MoAlSi (space group Fdd2); r²SCAN; quadrupole coupling size (Al) 8.01 MHz; highest NQR line (Al) 2.40 MHz; field gradient Vzz (Si) -2.46 ×10²¹ V/m²; field gradient's asymmetry (Si) 0.38
cubic Sr(NO₃)₂ (space group Pa3̄, No. 205); r²SCAN; quadrupole coupling size (N) 0.222 MHz; highest NQR line (N) 0.167 MHz; field gradient Vzz (O) 21.2 ×10²¹ V/m²; field gradient's asymmetry (O) 0.71; quadrupole coupling size (O) 13.1 MHz; highest NQR line (O) 3.64 MHz
tetragonal K₂MnGeTe₄ (space group I4̄2m, No. 121); r2SCAN+rVV10; quadrupole coupling size (Mn) 14.3 MHz; highest NQR line (Mn) 4.28 MHz; field gradient Vzz (Ge) -0.039 ×10²¹ V/m²; field gradient's asymmetry (Ge) 0.10; quadrupole coupling size (Ge) 0.184 MHz; highest NQR line (Ge) 0.031 MHz
rhombohedral NaSr₃FeO₆ (space group R3̄c, No. 167); r2SCAN+U; quadrupole coupling size (Sr) 64.3 MHz; highest NQR line (Sr) 10.6 MHz; field gradient Vzz (Fe) -0.051 ×10²¹ V/m²; field gradient's asymmetry (Fe) 0.00; field gradient Vzz (O) 11.0 ×10²¹ V/m²; field gradient's asymmetry (O) 0.10
Ba2Ir3PdSn4 (space group P-4m2); r²SCAN; quadrupole coupling size (Pd) 162 MHz; highest NQR line (Pd) 48.5 MHz
monoclinic Sr₂YbTaO₆ (space group P2₁/c, No. 14); r²SCAN; quadrupole coupling size (Ta) 217 MHz; highest NQR line (Ta) 44.1 MHz
tetragonal ScZr₂Sn (space group P4/mmm, No. 123); r²SCAN; quadrupole coupling size (Zr) 19.7 MHz; highest NQR line (Zr) 5.64 MHz; field gradient Vzz (Sn) -1.25 ×10²¹ V/m²; field gradient's asymmetry (Sn) 0.00
Y4Co2InGe4 (space group C2/m); r²SCAN; quadrupole coupling size (In) 181 MHz; highest NQR line (In) 29.6 MHz
triclinic Na₂CuInF₈ (space group P1̄, No. 2); r²SCAN; quadrupole coupling size (Cu) 136 MHz; highest NQR line (Cu) 67.9 MHz; field gradient Vzz (In) 23.7 ×10²¹ V/m²; field gradient's asymmetry (In) 0.25; quadrupole coupling size (In) 442 MHz; highest NQR line (In) 73.3 MHz
BiRuO4 (space group Cmcm); r²SCAN; quadrupole coupling size (Ru) 24.5 MHz; highest NQR line (Ru) 7.24 MHz
tetragonal CoNi₉Ge₂ (space group P4/mmm, No. 123); r²SCAN; quadrupole coupling size (Ge) 2.20 MHz; highest NQR line (Ge) 0.367 MHz
tetragonal Ba₂MnSe₂F₂ (space group P4̄m2, No. 115); r²SCAN; quadrupole coupling size (Mn) 9.50 MHz; highest NQR line (Mn) 2.85 MHz; field gradient Vzz (Se) 11.3 ×10²¹ V/m²; field gradient's asymmetry (Se) 0.97
KNaHfBr6 (space group P-31c); r2SCAN+rVV10; quadrupole coupling size (Na) 0.428 MHz; highest NQR line (Na) 0.214 MHz; field gradient Vzz (Hf) -1.30 ×10²¹ V/m²; field gradient's asymmetry (Hf) 0.00; quadrupole coupling size (Hf) 106 MHz; highest NQR line (Hf) 22.7 MHz
LaInSn6 (space group P4/mmm); r²SCAN; quadrupole coupling size (In) 46.6 MHz; highest NQR line (In) 7.76 MHz
hexagonal V₄InGaN₂ (space group P6̄m2, No. 187); r²SCAN; quadrupole coupling size (Ga) 60.4 MHz; highest NQR line (Ga) 30.2 MHz; field gradient Vzz (N) -0.15 ×10²¹ V/m²; field gradient's asymmetry (N) 0.00; quadrupole coupling size (N) 0.072 MHz; highest NQR line (N) 0.054 MHz
Sc4SbS2 (space group Cmcm); r²SCAN; quadrupole coupling size (S) 2.80 MHz; highest NQR line (S) 1.60 MHz
orthorhombic In₂Sn₃Bi₂ (space group Pnnm, No. 58); r2SCAN+rVV10; quadrupole coupling size (Bi) 166 MHz; highest NQR line (Bi) 26.8 MHz
tetragonal CrNbO₄ (space group I4̄m2, No. 119); r2SCAN+U; quadrupole coupling size (Nb) 63.6 MHz; highest NQR line (Nb) 10.6 MHz
Na2SrBr2Cl2 (space group C2/m); r2SCAN+rVV10; quadrupole coupling size (Sr) 26.6 MHz; highest NQR line (Sr) 4.24 MHz; field gradient Vzz (Br) 5.88 ×10²¹ V/m²; field gradient's asymmetry (Br) 0.05; quadrupole coupling size (Br) 43.9 MHz; highest NQR line (Br) 21.9 MHz
trigonal Rb₂Hf(PO₄)₂ (space group P3̄, No. 147); r²SCAN; quadrupole coupling size (Hf) 250 MHz; highest NQR line (Hf) 53.6 MHz; field gradient Vzz (P) -2.84 ×10²¹ V/m²; field gradient's asymmetry (P) 0.00
tetragonal SrMg₂InGa (space group I4mm, No. 107); r²SCAN; quadrupole coupling size (Mg) 2.27 MHz; highest NQR line (Mg) 0.672 MHz; field gradient Vzz (In) -4.01 ×10²¹ V/m²; field gradient's asymmetry (In) 0.00; quadrupole coupling size (In) 74.9 MHz; highest NQR line (In) 12.5 MHz
MgCrSi2O6 (space group C2/c); r2SCAN+U; quadrupole coupling size (Cr) 29.7 MHz; highest NQR line (Cr) 14.9 MHz; field gradient Vzz (Si) -3.86 ×10²¹ V/m²; field gradient's asymmetry (Si) 0.46
BaCaPdSi3 (space group Fmmm); r²SCAN; quadrupole coupling size (Ca) 0.941 MHz; highest NQR line (Ca) 0.194 MHz; field gradient Vzz (Pd) 17.0 ×10²¹ V/m²; field gradient's asymmetry (Pd) 0.05; quadrupole coupling size (Pd) 271 MHz; highest NQR line (Pd) 81.1 MHz
monoclinic RbAgZrSe₂S (space group P2₁/m, No. 11); r2SCAN+rVV10; quadrupole coupling size (S) 3.20 MHz; highest NQR line (S) 1.67 MHz
trigonal Cs₂NaFeH₆ (space group P3̄m1, No. 164); r²SCAN; quadrupole coupling size (Na) 8.89 MHz; highest NQR line (Na) 4.44 MHz; field gradient Vzz (Fe) -12.2 ×10²¹ V/m²; field gradient's asymmetry (Fe) 0.32; field gradient Vzz (H) 0.82 ×10²¹ V/m²; field gradient's asymmetry (H) 0.21
NaCaRuCl6 (space group P-31c); r2SCAN+rVV10; quadrupole coupling size (Ca) 1.37 MHz; highest NQR line (Ca) 0.293 MHz; field gradient Vzz (Ru) 17.9 ×10²¹ V/m²; field gradient's asymmetry (Ru) 0.02; quadrupole coupling size (Ru) 199 MHz; highest NQR line (Ru) 59.8 MHz
triclinic C₁₂H₁₁ClN₄O (space group P1̄, No. 2); r2SCAN+rVV10; quadrupole coupling size (Cl) 67.1 MHz; highest NQR line (Cl) 33.7 MHz
tetragonal TaPt₅Cu₂ (space group I4/mmm, No. 139); r²SCAN; quadrupole coupling size (Cu) 0.836 MHz; highest NQR line (Cu) 0.418 MHz
rhombohedral CsPuBr₆ (space group R3̄m, No. 166); r2SCAN+U; quadrupole coupling size (Br) 158 MHz; highest NQR line (Br) 79.4 MHz
orthorhombic Nb₂PdIn (space group Pmma, No. 51); r²SCAN; quadrupole coupling size (In) 80.6 MHz; highest NQR line (In) 12.4 MHz
TiTaB4 (space group Immm); r²SCAN; quadrupole coupling size (Ta) 591 MHz; highest NQR line (Ta) 125 MHz; field gradient Vzz (B) 0.13 ×10²¹ V/m²; field gradient's asymmetry (B) 0.12; quadrupole coupling size (B) 0.126 MHz; highest NQR line (B) 0.063 MHz
NbAl (space group Cmmm); r²SCAN; quadrupole coupling size (Al) 10.2 MHz; highest NQR line (Al) 3.05 MHz